Compound	Symmetry	System	Method	Remark	Result
gaseous Al(iPr)3	-	name: triisopropylaluminium	binary-encounter-Bethe (BEB) theory on G0W0 levels//ωB97X-D3(BJ)	not checked against measurements	electron collisional ionisation rate coefficient in a Maxwellian plasma with kT_e = 2 eV 8.6e-16 m³/s; electron collisional ionisation rate coefficient in a Maxwellian plasma with kT_e = 3 eV 6.7e-15 m³/s; electron collisional ionisation rate coefficient in a Maxwellian plasma with kT_e = 5 eV 4.3e-14 m³/s; electron collisional ionisation rate coefficient in a Maxwellian plasma with kT_e = 10 eV 2.2e-13 m³/s
decomposition of SiCl₄* to SiCl₃* + Cl* on Ni/Si-terminated NiSi(111) preloaded with 6.9 Cl/nm²	-	A = 1.16 nm²	RPBE//rev-vdW-DF2	the saddle has no imaginary mode on a rigid slab; the saddle is mainly another motion than the bond's breaking; the reactant is unbound in this method, so this means little	intrinsic activation energy of the surface step, from the adsorbed reactant 2.94 eV
ZB gallium arsenide	-	vacancy–Mg defect pair (V_As–Mg_Ga), charge +2, atom: Mg with 3 As at 2.49 Å, part of the defect	HSE06 ΔSCF on r2SCAN geometries	such values missed their lab check, which had only other elements; one k-point can split like atoms by about 0.3 eV; the frozen core may make Mg's shifts 10 to 20% too large	Mg 2p BE shift referenced to the magnesium-on-gallium defect with charge -1 1.49 eV
α-cristobalite SiO₂(101) slab bearing 4.9 single silanols (≡Si-OH) per square nanometer of surface	-	band of the O-H stretch of hydrogen-bonded OH bonded to Si (one mode per cell) at the reacting site after the step O-SiMe3* + WF6 → O-WF5* + SiMe3F (earlier: SiMe3(NMe2) binds at O-H and loses NMe2 as HNMe2), simulation cell of 1.6 nm²	GGA-PBEsol	the product may have lower forms	mean internuclear distance r of the bonds taking part in the stretch 0.978 Å
hydroxylated m-HfO₂(1̄11) with 2.3 terminal OH, 2.3 bridging OH and 2.3 H₂O per nm²	-	C atom (in C4H12NSi; bonded to 2 H, N and C; C-N 1.50 Å, C-C 1.53 Å) of the adsorbed product of the step O-H* + SiH2(NEt2)2 → O-SiH2(NEt2)* + HNEt2, adsorbate coverage of 0.76 per nm²	PBEsol ΔSCF on r2SCAN+rVV10 geometries	not checked against measurements; the product may have lower forms	ΔBE C 1s vs. C bonded to 2 H, N and C in SiH2(NEt2)2(g) -0.98 eV
HfSiO4	I41/amd	B on Si's site next to a vacancy of O, charge 0, spin 1/2, about Cs symmetry, nucleus: O with 1 B at 1.39 Å and 2 Hf at 2.25 Å, 4.42 Å from the atom with the most spin	HSE	-	smallest-magnitude principal value of the ¹⁷O hyperfine tensor -4.00 MHz; ¹⁷O principal hyperfine coupling constant (middle by magnitude) -4.04 MHz; ¹⁷O A-tensor eigenvalue of largest magnitude -14.0 MHz; core-polarization contribution to the ¹⁷O isotropic hyperfine coupling constant 2.04 MHz
cyclo-C(CC)CCCHCH adsorption structure on RuAl(110) with Al/Ru surface termination	-	-	RPBE//rev-vdW-DF2	the same calculation in rev-vdW-DF2 missed its lab check	E_f (vs. CH₄(g), H₂(g)) 10.98 eV
amorphous Ga₂O₃ (a-Ga₂O₃)	-	O atom (bonded to 3 Ga; 3.93 Å from the defect) at an O vacancy (charge 0; the missing O was bonded to 2 Ga; nearest metals Ga at 1.4 Å, Ga at 1.6 Å, Ga at 2.7 Å, Ga at 3.6 Å and Ga at 3.6 Å)	HSE06 on r2SCAN geometries	such values missed their lab check; a learned potential made the glass	C_Q(¹⁷O) 5.42 MHz